Computed values

K2NaBi (space group Fm-3m) by r2SCAN+rVV10 => total magnetic moment per atom 0.00 Bohr magnetons per atom
cesium protactinium sulfide (CsPaS3) (space group Pnma) by r2SCAN+rVV10 => calculated E_gap 1.89 eV